Computed values

[rev-vdW-DF2//r²SCAN+rVV10] HNEtMe adsorbed on α-quartz SiO2(0001) with 9.7 geminal silanols per nm², coverage 0.70 per nm², intact (remark: the same calculation in r2SCAN+rVV10 missed its lab check; at best metastable, as a reacted form is lower in r2SCAN+rVV10): adsorption energy E_ads (negative = exothermic) = -0.76 eV